First-principles data

GaAlO3 (No. 148), -3% uniaxial strain along [11-20] by GGA-PBE -> a 4.932 Å, lattice parameter c 13.47 Å, ρ 5.194 g/cm³, average nearest-neighbor distance 1.879 Å, min. Al–1NN distance 1.857 Å, distance from aluminum to the furthest atom in its first coordination sphere 1.992 Å
SnGe (F-43m) by GFN1-xTB (tight binding) -> compression modulus 65 GPa